First-principles data

PET-OMat-S (machine-learned potential) gives HfAu [Pmma] an atomic volume of 19 Å3/atom.